ScAuCuGa (space group F-43m)
functional: PET-OMAD-S (machine-learned potential)
shear modulus (Hill average): 14.15 GPa
Young's modulus (Hill average): 40.76 GPa
elastic constant C11: 119.6 GPa
elastic constant C12: 111.0 GPa
elastic constant C44: 29.46 GPa
Poisson's ratio (Hill average): 0.440

Ba5SrZn6Ga2 (space group P1), near pair
functional: HSE
density of states within about 0.4 eV of the Fermi level: 0.686 states/eV per atom